First-principles data

Within PBEsol on HSE06 geometries, a Li atom occupying an Al lattice site complexed with a Ti atom occupying an Al lattice site in wurtzite aluminum nitride (P6₃mc) (charge +1, spin 1, about C1 symmetry, nucleus: Al with 4 N at 1.86 to 1.89 Å, 1.89 Å from the atom with the most spin) (remark: the ground state is unsure; the sign means little, as η is near 1) is found to have a quadrupole coupling eQVzz/h of ²⁷Al of -3.39 MHz.